PBEsol predicts that a tetragonal LaAgOS(100) slab (No. 129) (4.0 Å film) has an ionization potential of 4.82 eV.